{"formula": "Si2CGe", "sg": "P3m1", "case": "(11-20) surface, 7.1 Å film", "xc": "DFT-PBE", "⟨d_NN⟩ [Å]": 2.004, "film thickness (nucleus to nucleus) [Å]": 6.569, "shortest interatomic distance d_min [Å]": 1.804}
{"formula": "ZnSiN2", "sg": "R3m", "case": "(11-20) surface, 6.1 Å film", "xc": "DFT-PBE", "⟨d_NN⟩ [Å]": 1.759, "film thickness (nucleus to nucleus) [Å]": 5.324, "shortest interatomic distance d_min [Å]": 1.647}
{"formula": "HgLiTe", "sg": "Pnma", "case": "(100) surface, 7.8 Å film", "xc": "DFT-PBEsol", "remark": "doubtful: the cells may differ in a second way, such as a distortion that only some of them made, so their differences needn't come from the stated change", "⟨d_NN⟩ [Å]": 2.882, "film thickness (nucleus to nucleus) [Å]": 6.482, "shortest interatomic distance d_min [Å]": 2.814}
{"formula": "wurtzite CdTe(11-20)", "sg": "P63mc", "case": "9.2 Å film", "xc": "DFT-PBEsol", "⟨d_NN⟩ [Å]": 2.754, "film thickness (nucleus to nucleus) [Å]": 7.288, "shortest interatomic distance d_min [Å]": 2.736}
{"formula": "Ti4O5", "sg": "I4/m", "case": "(100) surface, 10.0 Å film", "xc": "DFT-PBE", "⟨d_NN⟩ [Å]": 2.000, "film thickness (nucleus to nucleus) [Å]": 9.175, "shortest interatomic distance d_min [Å]": 1.897}
{"formula": "epsilon-FeSi-type NiSi(001)", "case": "8.9 Å film", "xc": "DFT-PBEsol", "⟨d_NN⟩ [Å]": 2.310, "film thickness (nucleus to nucleus) [Å]": 7.633, "shortest interatomic distance d_min [Å]": 2.255}
{"formula": "ZrTi2N2O(110)", "sg": "I4mm", "case": "10.9 Å film", "xc": "DFT-PBEsol", "⟨d_NN⟩ [Å]": 2.091, "film thickness (nucleus to nucleus) [Å]": 9.030, "shortest interatomic distance d_min [Å]": 2.017}
{"formula": "Ni(111)", "case": "10.0 Å film", "xc": "DFT-PBEsol", "⟨d_NN⟩ [Å]": 2.432, "film thickness (nucleus to nucleus) [Å]": 7.945, "shortest interatomic distance d_min [Å]": 2.428}
{"formula": "GaAs(110)", "case": "14.2 Å film", "xc": "DFT-PBE", "⟨d_NN⟩ [Å]": 2.484, "film thickness (nucleus to nucleus) [Å]": 12.72, "shortest interatomic distance d_min [Å]": 2.464}
{"formula": "MoPtS3Se", "sg": "Pm", "case": "sheet, 2 layers", "xc": "rVV10", "⟨d_NN⟩ [Å]": 2.426, "distance between the outermost atomic planes [Å]": 10.16, "average layer spacing d_avg [Å]": 6.327}
{"formula": "LuF3", "sg": "P-3c1", "case": "(0001) surface, 3.4 Å film", "xc": "DFT-PBE", "⟨d_NN⟩ [Å]": 2.260, "film thickness (nucleus to nucleus) [Å]": 2.212, "shortest interatomic distance d_min [Å]": 2.209}
{"formula": "ε-Ti2N", "sg": "P42/mnm", "case": "(100) surface, 14.9 Å film", "xc": "DFT-PBE", "⟨d_NN⟩ [Å]": 2.061, "film thickness (nucleus to nucleus) [Å]": 13.87, "shortest interatomic distance d_min [Å]": 1.979}